Computed values

[r²SCAN] WZ indium phosphide(10-10) surface, 10.8 Å thick layer: ionisation energy = 5.35 eV [experimental value: InP (phase not stated): ionisation energy = 5.69 eV (photothreshold)]